[r2SCAN+rVV10] Mo(110) (clean surface), Mo(CO)6 adsorbed on a full inhibitor layer of hexanethiol (bound by HexSH → C6H13* + S* + ½ H2; 2.6 per nm²), 1.54 nm² cell (remark: not checked against measurements): ΔE_ads for the molecularly adsorbed state (negative = stable) = -0.61 eV
[r2SCAN+rVV10] Si(100)-(2×1), with one H on each dimer atom, dimethylbis(methylcyclopentadienyl)hafnium adsorbed, 1.18 nm² cell (remark: not checked against measurements; crowded by its periodic images): ΔE_ads for the molecularly adsorbed state (negative = stable) = -0.57 eV
[optB88-vdW//r2SCAN+rVV10] a-HfO2 with an OH site density of 6.7 sites/nm², tetrakis(dimethylamido)hafnium adsorbed on a full inhibitor layer of aniline (bound by aniline + OH* → C6H6N* + H2O; 4.2 per nm²), less one molecule per cell,, 1.19 nm² cell (remark: not checked against measurements; one patch of a glass that a learned potential made): ΔE_ads for the molecularly adsorbed state (negative = stable) = -1.17 eV
[r2SCAN+rVV10] bare Ru(0001), HfCl4 adsorbed on a full inhibitor layer of HCOOH (bound by HCOOH → CHO2* + ½ H2; 7.6 per nm²), less one molecule per cell,, 1.57 nm² cell (remark: not checked against measurements; the inhibitors move aside, over an unknown barrier): ΔE_ads for the molecularly adsorbed state (negative = stable) = -2.11 eV
[r2SCAN+rVV10] amorphous Al2O3 with 7.2 OH per nm², HfCl4 adsorbed on a full inhibitor layer of ethanol (bound by EtOH + OH* → C2H5O* + H2O; 5.4 per nm²), 1.11 nm² cell (remark: not checked against measurements; one patch of a glass that a learned potential made; the slab has a lower form): ΔE_ads for the molecularly adsorbed state (negative = stable) = -0.97 eV
[HSE06-D3(BJ)//r2SCAN+rVV10] amorphous Si3N4 with 4.3 NH2 and 4.3 NH per nm², Mo(CO)6 adsorbed on a full inhibitor layer of pivalic acid (bound by tBuCOOH + NH2* → C5H9O2* + NH3; 3.4 per nm²), less one molecule per cell,, 1.16 nm² cell (remark: not checked against measurements; one patch of a glass that a learned potential made; the slab has a lower form): ΔE_ads for the molecularly adsorbed state (negative = stable) = -0.66 eV
[rev-vdW-DF2//r2SCAN+rVV10] Cu(111) (clean surface), methoxo(methyl)bis(methylcyclopentadienyl)hafnium adsorbed on a full inhibitor layer of butanethiol (bound by BuSH → C4H9S* + ½ H2; 6.1 per nm²), less one molecule per cell,, 1.48 nm² cell (remark: not checked against measurements): ΔE_ads for the molecularly adsorbed state (negative = stable) = -0.59 eV
[optB88-vdW//r2SCAN+rVV10] (110)-oriented W with a (2×1) superstructure of O in threefold hollows (one O per two surface W atoms), tetrakis(dimethylamido)hafnium adsorbed, 1.13 nm² cell (remark: not checked against measurements; the adsorbed molecule has a nearly broken bond): ΔE_ads for the molecularly adsorbed state (negative = stable) = -2.71 eV
[HSE06-D3(BJ)//r2SCAN+rVV10] methyl-terminated amorphous SiO2 with residual OH (2.8 Si-CH3 and 1.4 OH per nm²), a model of SiOCH, Si2Cl6 adsorbed on a full inhibitor layer of (dimethylamino)trimethylsilane (bound by SiMe3(NMe2) + H* → SiC3H9* + C2H7N; 0.7 per nm²), 1.45 nm² cell (remark: not checked against measurements; one patch of a glass that a learned potential made; the slab may have a lower form): ΔE_ads for the molecularly adsorbed state (negative = stable) = -0.68 eV
[optB88-vdW//r2SCAN+rVV10] AlN(0001) with 0.75 ML NH2 + 0.25 ML NH3 on the surface Al atoms, Hf(NO3)4 adsorbed, 1.00 nm² cell (remark: not checked against measurements; the adsorbed molecule has a nearly broken bond; the polar slab has an unscreened field): ΔE_ads for the molecularly adsorbed state (negative = stable) = -0.92 eV
[ωB97M-V//r2SCAN+rVV10] a-TiO2 with an OH site density of 4.1 sites/nm², MoF6 adsorbed, 1.46 nm² cell (remark: not checked against measurements; one patch of a glass that a learned potential made): ΔE_ads for the molecularly adsorbed state (negative = stable) = -0.97 eV
[r2SCAN+rVV10] Co(0001) (clean surface), MoCl5 adsorbed on a full inhibitor layer of aniline (bound by aniline → C6H6N* + ½ H2; 2.0 per nm²), 1.47 nm² cell (remark: not checked against measurements; the inhibitors move aside, over an unknown barrier): ΔE_ads for the molecularly adsorbed state (negative = stable) = -3.60 eV
[rev-vdW-DF2//r2SCAN+rVV10] TiN (100), bare, bis(ethylcyclopentadienyl)ruthenium adsorbed on a full inhibitor layer of ethanol (bound by EtOH → C2H5O* + ½ H2; 6.7 per nm²), less one molecule per cell,, 1.78 nm² cell (remark: not checked against measurements; its electronic state is in doubt): ΔE_ads for the molecularly adsorbed state (negative = stable) = -0.62 eV
[optB88-vdW//r2SCAN+rVV10] hydroxylated m-ZrO2(-111) with 4.5 × 10¹⁴ bridging OH/cm², MoCl5 adsorbed on a full inhibitor layer of bis(dimethylamino)dimethylsilane (bound by SiMe2(NMe2)2 + H* → SiC4H12N* + C2H7N; 2.3 per nm²), less one molecule per cell,, 1.33 nm² cell (remark: not checked against measurements; includes a rearrangement of the surface): ΔE_ads for the molecularly adsorbed state (negative = stable) = -3.36 eV
[optB88-vdW//r2SCAN+rVV10] wurtzite CoO(0001) with 5.7 bridging OH per nm² (a model of cobalt's native oxide), HfCl4 adsorbed on a full inhibitor layer of aniline (bound by aniline + OH* → C6H6N* + H2O; 3.6 per nm²), less one molecule per cell,, 1.40 nm² cell (remark: not checked against measurements; includes a rearrangement of the surface; this method nearly closes the oxide's gap): ΔE_ads for the molecularly adsorbed state (negative = stable) = -2.64 eV
[optB88-vdW//r2SCAN+rVV10] a-MoO3 with 4.1 OH/nm² (Mo native oxide model), (benzene)(1,3-cyclohexadiene)ruthenium adsorbed, 1.46 nm² cell (remark: not checked against measurements; one patch of a glass that a learned potential made): ΔE_ads for the molecularly adsorbed state (negative = stable) = -1.92 eV
[rev-vdW-DF2//r2SCAN+rVV10] (0001)-oriented 4H-SiC whose topmost Si atoms each carry one OH, Mo(CO)6 adsorbed, 0.98 nm² cell (remark: not checked against measurements; on the hexagonally stacked one of this polytype's two terraces): ΔE_ads for the molecularly adsorbed state (negative = stable) = -0.31 eV
[ωB97M-V//r2SCAN+rVV10] a-Ta2O5 with an OH site density of 4.7 sites/nm², HfCl4 adsorbed on a full inhibitor layer of butylphosphonic acid (bound by BuPO3H2 + OH* → PC4H10O3* + H2O; 4.7 per nm²), less one molecule per cell,, 1.27 nm² cell (remark: not checked against measurements; includes a rearrangement of the surface; one patch of a glass that a learned potential made; the reference layer relaxed to a lower form; the slab has a lower form): ΔE_ads for the molecularly adsorbed state (negative = stable) = -1.90 eV
[rev-vdW-DF2//r2SCAN+rVV10] bare cubic TaN(100), distorted, Mo(CO)6 adsorbed, 1.54 nm² cell (remark: not checked against measurements; a structure isn't fully relaxed; its electronic state is in doubt; the ideal slab's distortion is peculiar to this cell): ΔE_ads for the molecularly adsorbed state (negative = stable) = -2.89 eV
[r2SCAN+rVV10] clean (001) surface of C54-TiSi2, MoO2Cl2 adsorbed on a full inhibitor layer of aniline (bound by aniline → C6H6N* + H*; 4.5 per nm²), less one molecule per cell,, 1.57 nm² cell (remark: not checked against measurements; the slab has a lower form): ΔE_ads for the molecularly adsorbed state (negative = stable) = -1.12 eV
[rev-vdW-DF2//r2SCAN+rVV10] GaN(0001) with 0.75 ML OH + 0.25 ML H2O on the surface Ga atoms, (dimethylamino)trimethylsilane adsorbed, 1.05 nm² cell (remark: not checked against measurements; the polar slab has an unscreened field; the slab has a lower form): ΔE_ads for the molecularly adsorbed state (negative = stable) = -0.57 eV